interstitial O in non-crystalline InGaZnO<sub>4</sub> (at a site where it rests at charge 0 as a peroxide ion, with O bonded to Zn at 1.97 Å, Zn at 2.02 Å, In at 2.52 Å, and O bonded to Ga at 1.92 Å, In at 2.23 Å) was studied in HSE06 (relaxed in HSE06) (remark: a learned potential made the glass; not checked against measurements, and a related check on crystals missed; the RPA puts such levels lower in energy; one site in one model), where its (0/2-) level's depth below the conduction band minimum equals 0.82 eV.
Within r2SCAN, N-doped amorphous In-Ga-O (one N_O, In:Ga = 2:1) (O site with d(O–Ga) = 1.83 Å and d(O–In) = 2.11, 2.19 Å in the defect-free cell) (remark: a learned potential made the glass; not checked against measurements, and a related check on crystals missed; a single hole may be bound too weakly; one site in one model) is found to have a (+/0) level's depth below the conduction band minimum of 0.84 eV, a (0/-) level's depth below the conduction band minimum of 0.11 eV, a (+/0) level relative to the valence band maximum of 0.70 eV and a (0/-) level relative to the valence band maximum of 1.43 eV.
one F atom replacing one O atom in amorphous In-Ga-Zn oxide (In:Ga:Zn atomic ratio 5:1:6) (O site coordinated by two In (2.03, 2.09 Å) and two Zn (2.05, 2.44 Å) in the pristine host) was studied in r2SCAN (remark: a learned potential made the glass; not checked against measurements; one site in one model; in a larger cell the conduction band may take its electrons), where its (+/-) level's depth below the conduction band minimum equals -1.05 eV.
the peroxide state of self-trapped holes (charge +2) in amorphous In-Zn oxide with cation ratio In:Zn = 1:3 (within a few angstroms of a valence-band-edge oxygen atom, originally with zinc neighbors at 1.90, 1.92, 2.01 and 2.06 Å) was studied in DD-PBE0 (remark: a learned potential made the glass; not checked against measurements, and a related check on crystals missed; one site in one model), where its (2+/0) level's depth below the conduction band minimum equals 1.85 eV and its (2+/0) level relative to the valence band maximum equals 0.99 eV.
oxygen interstitial (O_i) in amorphous Ga-Zn oxide with Ga:Zn = 1:1 (at a site where it rests at charge 0 as a peroxide ion, with O bonded to Ga at 1.94 Å, Zn at 2.05 Å, Zn at 2.06 Å, and O bonded to Zn at 1.95 Å, Zn at 2.33 Å, Zn at 2.41 Å) was studied in r2SCAN (remark: a learned potential made the glass; not checked against measurements, and a related check on crystals missed; a single hole may be bound too weakly; one site in one model), where its (0/-) level's depth below the conduction band minimum equals 1.04 eV, its (-/2-) level's depth below the conduction band minimum equals 1.08 eV, its (0/-) level relative to the valence band maximum equals 0.29 eV and its (-/2-) level relative to the valence band maximum equals 0.25 eV.
Cl-doped amorphous In-Zn-O (one Cl_O, In:Zn = 2:1) (at an O site with original In–O bond lengths of 2.05, 2.10, 2.20 and 2.34 Å) was studied in DD-PBE0 (remark: a learned potential made the glass; not checked against measurements; one site in one model; includes a lasting rearrangement of the glass), where its (+/-) level's depth below the conduction band minimum equals -1.32 eV.
Within HSE06, oxygen vacancy in 10:1:1 amorphous In-Ga-Zn oxide (In:Ga:Zn cation ratio) (sample #1, 177 atoms) (remark: a learned potential made the glass; not checked against measurements; the RPA puts such levels lower in energy) is found to have a (+2/0) charge transition level below the conduction band minimum, between the most stable site of each charge state of -0.53 eV.
Within HSE06, N-doped amorphous Ga-Zn-O (one N_O, Ga:Zn = 1:5) (at an O site with original Zn–O bond lengths of 1.85, 1.94, 2.02 and 2.44 Å) (remark: a learned potential made the glass; not checked against measurements, and a related check on crystals missed; the RPA puts such levels lower in energy; one site in one model; includes a lasting rearrangement of the glass) is found to have a (+/-) level's depth below the conduction band minimum of 0.90 eV.
an O-O dimer formed by self-trapped holes (peroxide, defect charge +2) in an amorphous oxide with cation ratio In:Ga:Zn = 1:1:2 (on atoms no more than a few Å from an O site at the VB top that originally had 1.88 Å, 1.90 Å and 1.91 Å bonds to Zn) was studied in HSE06 (remark: a learned potential made the glass; not checked against measurements, and a related check on crystals missed; a single hole may be bound too weakly; one site in one model; includes a lasting rearrangement of the glass), where its (2+/+) level's depth below the conduction band minimum equals 1.76 eV and its (2+/+) level relative to the valence band maximum equals 0.71 eV.
O-vacancy defect in an a-In-Zn-O film composition of In:Zn = 1:5 (atomic) (sample #1, 150 atoms) was studied in DD-PBE0 (remark: a learned potential made the glass; not checked against measurements; corrected for the glass's own relaxation), where its (+2/0) charge transition level below the conduction band minimum, between the most stable site of each charge state equals 0.14 eV.
Within HISS, one Cl atom replacing one O atom in amorphous In-Ga-Zn oxide (In:Ga:Zn atomic ratio 2:3:1) (at an O site with original bond lengths of 1.85 and 2.02 Å (Ga–O) and 2.09 Å (In–O)) (remark: a learned potential made the glass; not checked against measurements; one site in one model) is found to have a (+/-) level's depth below the conduction band minimum of -1.05 eV.
the peroxide state of self-trapped holes (charge +2) in amorphous In-Zn oxide with cation ratio In:Zn = 1:2 (on atoms within a few Å of an O site at the top of the valence band, originally bonded to Zn at 1.89 Å, Zn at 2.00 Å, In at 2.17 Å, In at 2.51 Å) was studied in r2SCAN (remark: a learned potential made the glass; not checked against measurements, and a related check on crystals missed; a single hole may be bound too weakly; one site in one model; includes a lasting rearrangement of the glass; the holes would rather be in the valence band), where its (2+/+) level's depth below the conduction band minimum equals 1.34 eV and its (2+/+) level relative to the valence band maximum equals -0.41 eV.
Within HISS, interstitial O in non-crystalline In<sub>2</sub>O<sub>3</sub> (peroxo species when q = 0, r(O–In) = 2.17, 2.46, 2.46 Å and, for the partner atom, r(O′–In) = 2.12, 2.22 Å) (remark: a learned potential made the glass; not checked against measurements, and a related check on crystals missed; a single hole may be bound too weakly; one site in one model; includes a lasting rearrangement of the glass) is found to have a (0/-) level's depth below the conduction band minimum of 0.12 eV, a (-/2-) level's depth below the conduction band minimum of 1.24 eV, a (0/-) level relative to the valence band maximum of 2.80 eV and a (-/2-) level relative to the valence band maximum of 1.68 eV.
one N atom replacing one O atom in amorphous In-Ga-Zn oxide (In:Ga:Zn atomic ratio 1:2:1) (parent site O, CN = 3: Ga (1.84 Å), Zn (1.92 Å), In (2.10 Å)) was studied in HISS (remark: a learned potential made the glass; not checked against measurements, and a related check on crystals missed; one site in one model; includes a lasting rearrangement of the glass), where its (+/-) level's depth below the conduction band minimum equals 1.55 eV and its (+/-) level relative to the valence band maximum equals 2.22 eV.
self-trapped holes (a peroxide at charge +2) in amorphous In-Ga oxide (In:Ga = 1:2) (mean over sites at the top of the valence band) was studied in HSE06 (remark: a learned potential made the glass; not checked against measurements, and a related check on crystals missed), where its (2+/0) level's depth below the conduction band minimum equals 1.77 eV and its (2+/0) level relative to the valence band maximum equals 1.15 eV.
a-In-Ga-Zn-O (In:Ga:Zn = 1:4:1) containing an O_i defect (site relaxing to a peroxide at q = 0, d(O–Ga) = 1.90 Å and d(O–Zn) = 2.00 Å on the first O, d(O–Ga) = 2.00, 2.18 Å on the second) was studied in r2SCAN (remark: a learned potential made the glass; not checked against measurements, and a related check on crystals missed; the RPA puts such levels lower in energy; one site in one model), where its (0/2-) level's depth below the conduction band minimum equals 1.48 eV.
F occupying the oxygen site in a-Ga<sub>2</sub>O<sub>3</sub> (Ga–O bond distances of 1.83, 1.91 and 1.92 Å at this oxygen site before the defect is introduced) was studied in DD-PBE0 (remark: a learned potential made the glass; not checked against measurements; one site in one model; the ion has left its site, so it's more like an interstitial near a neutral vacancy), where its (+/-) level's depth below the conduction band minimum equals 0.67 eV.
oxygen vacancy in 2:1:2 amorphous In-Ga-Zn oxide (In:Ga:Zn cation ratio) (mean over samples) was studied in DD-PBE0 (remark: a learned potential made the glass; not checked against measurements), where its (+2/0) charge transition level below the conduction band minimum, between the most stable site of each charge state equals 0.07 eV.
F-doped amorphous In-Ga-O (one F_O, In:Ga = 1:5) (at an O site with original bond lengths of 1.83 and 1.85 Å (Ga–O) and 2.13 Å (In–O)) was studied in r2SCAN (remark: a learned potential made the glass; not checked against measurements; one site in one model; the ion has left its site, so it's more like an interstitial near a neutral vacancy), where its (+/-) level's depth below the conduction band minimum equals -0.52 eV.
Within HSE06 (relaxed in HSE06), N-doped amorphous Ga-Zn-O (one N_O, Ga:Zn = 5:1) (Ga–O bond distances of 1.79, 1.88 and 1.91 Å at this oxygen site before the defect is introduced) (remark: a learned potential made the glass; not checked against measurements, and a related check on crystals missed; the RPA puts such levels lower in energy; one site in one model) is found to have a (+/-) level's depth below the conduction band minimum of 1.87 eV.
Within DD-PBE0, F-doped amorphous In-Ga-O (one F_O, In:Ga = 3:1) (O site with d(O–Ga) = 1.93 Å and d(O–In) = 2.14, 2.16, 2.27 Å in the defect-free cell) (remark: a learned potential made the glass; not checked against measurements; one site in one model) is found to have a (+/-) level's depth below the conduction band minimum of -0.89 eV.
Within HSE06 (relaxed in HSE06), N on O's site in amorphous In-Ga oxide (In:Ga = 1:1) (at an O site originally bonded to Ga at 1.89 Å, Ga at 1.92 Å, In at 2.16 Å, Ga at 2.20 Å) (remark: a learned potential made the glass; not checked against measurements, and a related check on crystals missed; one site in one model; includes a lasting rearrangement of the glass) is found to have a (+/0) level's depth below the conduction band minimum of 0.81 eV, a (+/-) level relative to the valence band maximum of 1.85 eV and a (+/0) level relative to the valence band maximum of 2.03 eV.
free-standing monolayer h-BN hosting In at one B site beside one missing N atom was studied in dielectric-dependent range-separated hybrid r2SCAN (remark: the conduction band edge is a weakly bound state; such values missed their lab check), where its (+/0) level's depth below the conduction band minimum equals 4.99 eV and its (0/-) level's depth below the conduction band minimum equals 2.94 eV.
Within DD-PBE0, an interstitial O<sub>2</sub> molecule in amorphous In-Ga-Zn oxide (In:Ga:Zn = 3:1:1) (at a void-edge site hosting molecular O<sub>2</sub> (S = 1) at q = 0, neither O coordinated to a metal) (remark: a learned potential made the glass; not checked against measurements, and a related check on crystals missed; one site in one model) is found to have a (0/2-) level's depth below the conduction band minimum of 0.34 eV, a (0/-) level's depth below the conduction band minimum of 0.37 eV and a (-/2-) level's depth below the conduction band minimum of 0.31 eV.